1. low-cristobalite SiO₂(101) (single-silanol coverage: 4.9 nm⁻²), band of the Si-O stretch of OH bonded to Si (the lower in wavenumber of 2 such; one mode per cell) at the reacting site after the step O-H* + SiMe2(NMe2)2 → O-SiMe(NMe2)2* + CH4, 1.6 nm² cell: r2SCAN+rVV10 (remark: the product may have lower forms) mean length of the bonds involved in the stretch 1.632 Å, Cartesian interatomic force constant along the bond 25.6 eV/Å²